Calculated properties

Ca2AgAl6 in C2/m, #12 was studied in r²SCAN, where its bulk modulus equals 65 GPa.

Within r²SCAN, LaFe3Al2 in P6/mmm is found to have a volume of 16.8 Å³/atom.

ScNbPt2Sn2 in Pmn21 was studied in r²SCAN, where its distance to the next valence band equals 0.19 eV.

Within r²SCAN, La3Rh4Ge4 in Immm, #71 is found to have a mean Bader charge (La) of 1.57 e, a mean Bader charge (Rh) of -0.84 e and a mean Bader charge (Ge) of -0.34 e.

ordered Ba0.5Ca0.5AuZn in P-3m1, #164 was studied in r²SCAN, where its volume equals 24.6 Å³/atom.

Within r²SCAN, Nb4ZnC2As in P-6m2, #187 is found to have a unscreened plasma energy of free electrons of 3.17 eV, a lowest plasmon of 20.85 eV, a sunlight absorbed by an opaque piece of 45 %, a daylight through a 10 nm film of 23 %, a width of hyperbolic range of 0.00 eV and a mean interband ε2 from 800 to 2500 nm of 39.

Within r2SCAN+U+rVV10, (NH4)2Cu2P6O18·8H2O in P-1, #2 is found to have an electrons per atom (filled shells, N 2p) of 4.2, a band centre from the valence band top (filled shells, N 2p) of -6.78 eV, an electrons per atom (filled shells, H 1s) of 0.4, a band centre from the valence band top (filled shells, H 1s) of -7.13 eV, an electrons per atom (filled shells, Cu 3d) of 9.1 and a band centre from the valence band top (filled shells, Cu 3d) of -2.91 eV.

Within r2SCAN+U, AgBiCuO4 in Imma, #74 is found to have an electrons per atom (filled shells, Cu 3d) of 9.2, a band centre from the Fermi level (filled shells, Cu 3d) of -3.78 eV, an electrons per atom (filled shells, O 2p) of 5.0 and a band centre from the Fermi level (filled shells, O 2p) of -3.39 eV.

Within r²SCAN, YTaC2 in R-3m, #166 is found to have a bulk modulus of 221 GPa.

Within HSE06, Np2Ti2O5S2 in I4/mmm, #139 is found to have a calculated least direct gap of 0.51 eV.

BYF (BaY2F8) in I-42m, #121 was studied in r²SCAN, where its field gradient Vzz (Ba) equals 4.46 ×10²¹ V/m², its field gradient's asymmetry (Ba) equals 0.00, its quadrupole coupling size (Ba) equals 25.5 MHz, its highest NQR line (Ba) equals 12.7 MHz, its field gradient Vzz (Y) equals 5.10 ×10²¹ V/m² and its field gradient's asymmetry (Y) equals 0.93.

Within r²SCAN, cubic ye'elimite (calcium sulfoaluminate) in I-43m, #217 is found to have a gap slope with pressure of 51.4 meV/GPa, a calculated gap slope with log volume of -4.95 eV, a calculated least direct gap slope with log volume of -4.95 eV and a hydrostatic bulk modulus of 96.4 GPa.

Ag5PtCl12 in P-1, #2 was studied in r2SCAN+rVV10, where its nearest neighbours (Pt–Cl) equals 2.33 Å and its nearest neighbours (Ag–Cl) equals 2.44 Å.

Within r²SCAN, LaYSi in P4/nmm is found to have a unscreened plasma energy of free electrons of 2.38 eV, a lowest plasmon of 13.08 eV, a sunlight absorbed by an opaque piece of 54 %, a daylight through a 10 nm film of 23 %, a width of hyperbolic range of 0.00 eV and a mean interband ε2 from 800 to 2500 nm of 17.

Within r²SCAN, Cs2GaH3P4O14 in P21/c, #14 is found to have an electrons per atom (filled shells, H 1s) of 0.4, a band centre from the valence band top (filled shells, H 1s) of -7.48 eV, an electrons per atom (filled shells, P 3p) of 1.1, a band centre from the valence band top (filled shells, P 3p) of -5.21 eV, an electrons per atom (filled shells, O 2p) of 5.0 and a band centre from the valence band top (filled shells, O 2p) of -2.68 eV.

Within r²SCAN, BaZn2Ga2 in P4/nmm is found to have a mean Bader charge (Ba) of 1.21 e, a mean Bader charge (Zn) of -0.23 e and a mean Bader charge (Ga) of -0.37 e.

Within r2SCAN+rVV10, Sr2La4Bi3N2 in I4/mmm, #139 is found to have a mean Bader basin volume (Sr) of 21.8 Å³, a mean Bader basin volume (La) of 23.4 Å³, a mean Bader basin volume (Bi) of 53.0 Å³ and a mean Bader basin volume (N) of 18.9 Å³.

RuRh5Pt2 in I4/mmm was studied in r²SCAN, where its interband ε2 (3 eV) equals 16 and its interband ε2 (5 eV) equals 3.9.

Within r²SCAN, CsLu2CuS4 in Cmcm is found to have an electron mass (along a) of 0.28 m_e, an electron mass (along b) of 1.1 m_e and an electron mass (along c) of 1.8 m_e.

Within r²SCAN, Ni4Cu in I4/m, #87 is found to have a permittivity at 633 nm (ε1) of -15 and a permittivity at 633 nm (ε2) of 20.

KCu2VS4 in Ama2, #40 was studied in r²SCAN, where its volume equals 22.1 Å³/atom.

PrGaTeO6 in P-31c, #163 was studied in r²SCAN, where its distance to the next valence band equals 0.00 eV.

K2CdBrCl3 in Immm, #71 was studied in r2SCAN+rVV10, where its mean Bader charge (K) equals 0.89 e, its mean Bader charge (Cd) equals 1.18 e, its mean Bader charge (Br) equals -0.68 e and its mean Bader charge (Cl) equals -0.76 e.

Within r²SCAN, ZrNiPdAl5 in I4mm, #107 is found to have an interband ε2 (0.5 eV) of 27, an interband ε2 (0.75 eV) of 27, an interband ε2 (1 eV) of 31, an interband ε2 (1.25 eV) of 31, an interband ε2 (1.5 eV) of 27 and an interband ε2 (2 eV) of 24.